triclinic titanium azide trichloride (space group P1̄) was studied in r2SCAN+rVV10 shifted to the HSE06 gap, where its long-wavelength limit of the optical refractive index n∞ equals 2.06, its high-frequency dielectric constant equals 4.26, its refractive index at 589 nm equals 2.18, its Δn (long-wavelength limit) equals 0.419, its birefringence Δn at 589 nm equals 0.478 and its Abbe number equals 12.

Within r2SCAN shifted to the HSE06 gap with spin–orbit coupling, hexagonal LaPoF (space group P6₃/mmc) is found to have a long-wavelength limit of the optical refractive index n∞ of 2.93, a high-frequency dielectric constant of 8.59, a refractive index at 589 nm of 3.30, a Δn (long-wavelength limit) of 0.210, a birefringence Δn at 589 nm of 0.283 and an E_onset (direct absorption, α = 1/μm) of 0.80 eV.

orthorhombic LiBaGdS₃ (space group Cmcm) was studied in r2SCAN shifted to the HSE06 gap, where its long-wavelength limit of the optical refractive index n∞ equals 2.27, its high-frequency dielectric constant equals 5.13, its refractive index at 589 nm equals 2.38, its Δn (long-wavelength limit) equals 0.063, its birefringence Δn at 589 nm equals 0.080 and its Abbe number equals 15.

Within r2SCAN shifted to the HSE06 gap, trigonal Ba₃PuZr₂O₉ (space group P3̄m1) is found to have a long-wavelength limit of the optical refractive index n∞ of 1.97, a high-frequency dielectric constant of 3.87, a refractive index at 589 nm of 2.00, a Δn (long-wavelength limit) of 0.020, a birefringence Δn at 589 nm of 0.023 and an Abbe number of 44.

K4CaUSi4O14 (space group P-4n2) was studied in r2SCAN shifted to the HSE06 gap, where its long-wavelength limit of the optical refractive index n∞ equals 1.63, its high-frequency dielectric constant equals 2.64, its refractive index at 589 nm equals 1.65, its Δn (long-wavelength limit) equals 0.030, its birefringence Δn at 589 nm equals 0.025 and its Abbe number equals 44.

tetragonal Ge₃Si (space group P4̄m2) was studied in r2SCAN shifted to the HSE06 gap, where its long-wavelength limit of the optical refractive index n∞ equals 3.69, its high-frequency dielectric constant equals 13.6, its refractive index at 589 nm equals 4.67, its Δn (long-wavelength limit) equals 0.005, its birefringence Δn at 589 nm equals 0.041 and its E_onset (direct absorption, α = 1/μm) equals 1.67 eV.

Within r2SCAN shifted to the HSE06 gap, double perovskite La₂MgSnO₆ is found to have a long-wavelength limit of the optical refractive index n∞ of 1.99, a high-frequency dielectric constant of 3.96, a refractive index at 589 nm of 2.02, a Δn (long-wavelength limit) of 0.028, a birefringence Δn at 589 nm of 0.030 and an Abbe number of 43.

Within r2SCAN shifted to the HSE06 gap, monoclinic BaCuRuF₇ (space group Cc) is found to have a long-wavelength limit of the optical refractive index n∞ of 1.75, a high-frequency dielectric constant of 3.05, a refractive index at 589 nm of 1.87, a Δn (long-wavelength limit) of 0.123, a birefringence Δn at 589 nm of 0.262 and an E_onset (direct absorption, α = 1/μm) of 2.65 eV.

Within r2SCAN+U shifted to the HSE06 gap, monoclinic Fe₂Pd(P₂O₇)₂ (space group P2₁/c) is found to have a long-wavelength limit of the optical refractive index n∞ of 1.74, a high-frequency dielectric constant of 3.03, a refractive index at 589 nm of 1.79, a Δn (long-wavelength limit) of 0.039, a birefringence Δn at 589 nm of 0.043 and an Abbe number of 21.

trigonal Cs₃TlNp₂O₉ (space group P3̄m1) was studied in r2SCAN shifted to the HSE06 gap, where its long-wavelength limit of the optical refractive index n∞ equals 2.21, its high-frequency dielectric constant equals 4.90, its refractive index at 589 nm equals 2.35, its Δn (long-wavelength limit) equals 0.006, its birefringence Δn at 589 nm equals 0.014 and its E_onset (direct absorption, α = 1/μm) equals 2.80 eV.

monoclinic K₂BaThSe₄ (space group P2/m) was studied in r2SCAN+rVV10 shifted to the HSE06 gap, where its long-wavelength limit of the optical refractive index n∞ equals 2.21, its high-frequency dielectric constant equals 4.87, its refractive index at 589 nm equals 2.35, its Δn (long-wavelength limit) equals 0.134, its birefringence Δn at 589 nm equals 0.175 and its E_onset (direct absorption, α = 1/μm) equals 3.40 eV.

tetragonal Hf₂Pd₂InBi (space group I4̄2d) was studied in r2SCAN shifted to the HSE06 gap, where its long-wavelength limit of the optical refractive index n∞ equals 4.48, its high-frequency dielectric constant equals 20.1, its refractive index at 589 nm equals 4.94, its Δn (long-wavelength limit) equals 0.038, its birefringence Δn at 589 nm equals 0.390 and its E_onset (direct absorption, α = 1/μm) equals 0.97 eV.